Compound, Space group, Functional, Maximum local magnetic moment [Bohr magnetons], Magnetisation μ0M [T], abs((N_↑ − N_↓)/(N_↑ + N_↓)) at EF [%], Energy of the lowest non-ferromagnetic order relative to the ferromagnetic state [meV per magnetic atom]
Sc₃CoC₄, Immm, r2SCAN meta-GGA, 0.59, 0.00, 0.00, -6